Calculated properties

compound	system	method	remark	result
regular network O atom close to the interface of amorphous HfO2 on amorphous InGa3Zn2O8	0.1 Å into the amorphous HfO2 from interface 2, total charge +1, reaction: O-H → H on another O, sought towards the channel's middle	HSE06 + transition-state theory with a kT/h prefactor	one path at one site in one model; not checked against measurements	common logarithm of the zero-point-corrected back-reaction rate in s⁻¹ at 125 °C 7.5; common logarithm of the zero-point-corrected back-reaction rate in s⁻¹ at 400 °C 9.9
gaseous Nb(NtBu)(NEt2)⁻	doublet, anion of: (tert-butylimido)(diethylamido)niobium	PBE0-D3(BJ)//ωB97X-D3(BJ)	a ground state's spin is unsure	change in electronic energy from doublet to quartet -0.13 eV
In-Ga-Zn oxide (amorphous, 1:3:6 metal atomic ratio)	O atom (bonded to 1 Ga and 2 Zn; to 1 In, 1 Ga and 2 Zn without the defect; 3.94 Å from the defect) at an O vacancy (charge +2; the missing O was bonded to 1 In and 3 Zn; nearest metals Zn at 2.2 Å, In at 2.4 Å, Zn at 2.8 Å, Ga at 3.0 Å and Zn at 3.0 Å)	DFT (r2SCAN)	such values missed their lab check; a learned potential made the glass	¹⁷O NMR quadrupolar coupling parameter C_Q 3.11 MHz; EFG asymmetry parameter η 0.55
RuO4 on clean C54-TiSi2(001)	coverage 0.64 per nm², intact	rev-vdW-DF2	not checked against measurements; partly dissociated, with a bond stretched by over 18%; the thin slab distorts; the surface is metastable, as it has a lower form; at best metastable, as a reacted form is lower in r2SCAN+rVV10; a bond of the surface opens	adsorption energy E_ads (negative = exothermic) -9.59 eV
GaEt3 adsorbed on bare InP(110)	coverage 0.68 per nm², intact	rev-vdW-DF2//r2SCAN+rVV10	the same calculation in r2SCAN+rVV10 missed its lab check	adsorption energy E_ads (negative = exothermic) -1.27 eV
the first transition state in the aqueous cleavage of the Ga-O bond of GaF2(H2O)-OGa(OH)2(H2O) (a cluster model of Ga2O3) by H3PO4	3 further explicit waters, etchant at 1 mol/L, a path on which the metal first binds the new group; at this point: Ga-O forms	B3LYP-D4/C-PCM	-	r(Ga–O_leaving) 1.944 Å; imag. freq. (abs. value) 60 1/cm; forming Ga–O bond distance 2.879 Å; ∠(incoming group···central atom–leaving group) 77 degrees
In-Ga-Zn oxide (amorphous, 5:1:6 metal atomic ratio)	Zn atom (neighbours O at 1.97, 1.98 and 2.12 Å; H at 1.60 Å; nearest metal Zn at 2.59 Å; 1.6 Å from the defect) at interstitial H (charge -1; as H on metal; nearest metals Zn at 1.6 Å, Zn at 1.7 Å, In at 2.7 Å, In at 3.4 Å and Ga at 3.6 Å)	HSE06 on r2SCAN geometries	such values missed their lab check; a learned potential made the glass; usually not the lowest form at this charge; includes a lasting rearrangement of the glass	⁶⁷Zn quadrupolar coupling constant C_Q 30.2 MHz; EFG asymmetry parameter η 0.58
Mo + Pd system (two neutral atoms in free space)	lowest electronic state found, head-on collision, by centre-of-mass energy	scalar-relativistic LDA	not checked against measurements	turning-point distance for a collision energy of 1000 eV 0.686 Å; turning-point distance for a collision energy of 3000 eV 0.487 Å